First-principles data

We ran rev-vdW-DF2 on Pb5Si3 (Pm) and found that its density of states within about 0.2 eV of the Fermi level is 0.235 states/eV per atom.
When orthorhombic NbAu (Pmma) (at the lattice parameters of NbPt) is calculated with DFT (PBEsol), the density of states within about 0.2 eV of the Fermi level is 0.679 states/eV per atom, the mean Fermi velocity is 4.707 10⁵ m/s, the Drude plasma energy (mean over directions) is 5.424 eV and the resistivity times mean free path, ρλ (mean over directions) is 9.242 10⁻¹⁶ Ω m².
When orthorhombic Cd₄SnTe₅ (Immm) is calculated with r2SCAN meta-GGA, the density of states within about 0.2 eV of the Fermi level is 0.159 states/eV per atom.
When tetragonal MoAl₂ (P4/mmm) is calculated with HISS, the density of states within about 0.2 eV of the Fermi level is 0.273 states/eV per atom and the mean Fermi velocity is 3.542 10⁵ m/s.
We ran r2SCAN meta-GGA on cubic NbPt₃ (Pm-3m) (-0.5% isotropic strain within the (001) plane) and found that its density of states within about 0.2 eV of the Fermi level is 1.275 states/eV per atom, its mean Fermi velocity is 2.548 10⁵ m/s, its energy relative to the unstrained cell is 0.747 meV/atom and its mean in-plane stress, positive in tension is -1.609 GPa.
When ScAgCuZn (F-43m) is calculated with HSE06 hybrid DFT, the density of states within about 0.2 eV of the Fermi level is 0.504 states/eV per atom, the mean Fermi velocity is 6.267 10⁵ m/s, the shear modulus (Hill average) is 23.71 GPa, the Young's modulus (Hill average) is 65.51 GPa, the elastic constant C11 is 108.6 GPa and the elastic constant C12 is 84.27 GPa.
When trigonal SnPtS₂Se₂ (P-3m1) (+2% isotropic strain within the (0001) plane) is calculated with vdW-DF-cx, the density of states within about 0.2 eV of the Fermi level is 0.123 states/eV per atom.
We ran HSE06 hybrid DFT on hexagonal CaTiB₄ (P6/mmm) and found that its density of states within about 0.2 eV of the Fermi level is 0.252 states/eV per atom, its shear modulus (Hill average) is 181.8 GPa, its Young's modulus (Hill average) is 409.7 GPa, its elastic constant C11 is 498.0 GPa, its elastic constant C12 is 50.50 GPa and its elastic constant C13 is 50.39 GPa.
We ran DFT (PBEsol) on tetragonal CoSn₂ (I4/mcm) and found that its density of states within about 0.2 eV of the Fermi level is 0.498 states/eV per atom, its Drude plasma energy (mean over directions) is 4.537 eV, its Drude plasma energy (in the basal plane) is 4.898 eV, its Drude plasma energy (along c) is 3.711 eV, its resistivity times mean free path, ρλ (mean over directions) is 13.89 10⁻¹⁶ Ω m² and its resistivity times mean free path, ρλ (in the basal plane) is 12.09 10⁻¹⁶ Ω m².
When CuMgPtSb (F-43m) is calculated with DFT-LDA, the density of states within about 0.2 eV of the Fermi level is 0.294 states/eV per atom and the mean Fermi velocity is 5.839 10⁵ m/s.
When monoclinic MoOBr₂I₂ (C2/m) (+0.75% isotropic strain within the (001) plane) is calculated with MS-PBEl, the density of states within about 0.2 eV of the Fermi level is 0.267 states/eV per atom.
When orthorhombic MgScPt (Cmcm) (-1.5% isotropic strain within the (001) plane) is calculated with rev-vdW-DF2, the density of states within about 0.2 eV of the Fermi level is 0.620 states/eV per atom, the energy relative to the unstrained cell is 4.700 meV/atom and the mean in-plane stress, positive in tension is -2.659 GPa.
When AlTe (F-43m) is calculated with DFT-LDA, the density of states within about 0.2 eV of the Fermi level is 1.103 states/eV per atom, the mean Fermi velocity is 4.818 10⁵ m/s and the energy relative to the R3m structure is 458.5 meV/atom.
When tetragonal NbMoPd (P4/nmm) (-2% isotropic strain within the (001) plane) is calculated with PBEsol+SOC, the density of states within about 0.2 eV of the Fermi level is 0.667 states/eV per atom.
We ran HISS+SOC on tetragonal Ba₂CaAl (P4/mmm) (at the lattice parameters of Sr₂CaAl) and found that its density of states within about 0.2 eV of the Fermi level is 0.621 states/eV per atom.
We ran r2SCAN+SOC on D022 TaNi3 (I4/mmm) (-3.6% biaxial strain in the (001) plane) and found that its density of states within about 0.2 eV of the Fermi level is 0.373 states/eV per atom, its mean Fermi velocity is 4.511 10⁵ m/s, its energy relative to the unstrained cell is 40.60 meV/atom and its mean in-plane stress, positive in tension is -15.85 GPa.